First-principles data

Task: estimate the hybrid DFT (HSE06) result for substitutional Pd on the Al site in B3 aluminum antimonide (remark: spin-orbit coupling matters here, and is left out; less sure for a partly filled d or f shell; a charge may not be stable).
Answer: (2-/3-) triple acceptor level above the valence band 1.64 eV and (2-/3-) triple acceptor level below the conduction band 0.12 eV

Task: estimate the r²SCAN+rVV10 result for an unsupported 4-cation-layer slab model of the rutile (P42/mnm) GeO$_2$ (110) surface (2×1 cell, with 1 × (O replaced by 2 Cl) on each face per 36 Å² cell) (remark: not checked against measurements).
Answer: mean d(M–O_3c) at the surface 1.90 Å and average Bader charge of 3-fold coordinated surface O -1.27 e